{"formula": "PdPtSi2", "sg": "No. 31", "case": "+1% biaxial strain in the (010) plane", "xc": "r2SCAN", "longest distance from Pd to its first shell of neighbours [Å]": 2.957, "strain normal to the (010) plane [%]": -0.802}
{"formula": "PdNiGe2", "sg": "Pmn21", "xc": "r2SCAN", "longest distance from Pd to its first shell of neighbours [Å]": 2.914}
{"formula": "Ni3Pd", "sg": "No. 12", "case": "+1.6% uniaxial strain along [001]", "xc": "PBE", "longest distance from Pd to its first shell of neighbours [Å]": 2.730, "mean transverse strain [%]": -0.586}